Computed values

We ran DD-PBE0 on HSE06 geometries on a pair made of beryllium substituting for silicon and boron substituting for carbon in 4H-silicon carbide (P6_3mc) (4H polytype, charge -2, spin 1/2, on the hexagonal site of Si and the quasi-cubic site of C, about Cs symmetry, nucleus: Si with 3 C at 1.89 to 1.91 Å and 1 B at 1.91 Å, 1.91 Å from the atom with the most spin) and found that its net spin on the atom (in its Voronoi cell) is 0.017 electrons. When Nb on Hf's site next to Si on Hf's site in monoclinic HfO2 (P21/c) (charge -1, spin 1, about C1 symmetry, nucleus: Hf with 7 O at 2.05 to 2.27 Å, 3.46 Å from the atom with the most spin) is calculated with PBEsol on HSE06 geometries, the net spin on the atom (in its Voronoi cell) is 0.013 electrons.